First-principles data

Compound; Space group; Theory; Formation energy [eV/atom]
Y2CoIr3; R-3m; r2SCAN; -0.74
Sn5S6; C2/m; r2SCAN+rVV10; -0.43
NaCuO; I4/mmm, no. 139; r2SCAN; -1.10
Bi2Ge3S6; C2/m, no. 12; r2SCAN; -0.26